Calculations on ZrPt2Se6 [C2/m, No. 12] with r²SCAN+D3(BJ) yield a conduction-band effective mass of 0.60 m_e.
With rigid-ion Morse (force field), we obtain for ZrGe2O6 [P-31m, No. 162] a bulk elastic modulus of 266 GPa.
Calculations on Sc5PSe4 [I4/m] (+1.6% uniaxial strain along [100]) with PBEsol yield a volume of 20 Å³/atom.
With vdW-DF2, we obtain for HfSSe [C2/m, No. 12] a calculated bandgap energy of 0.7 eV.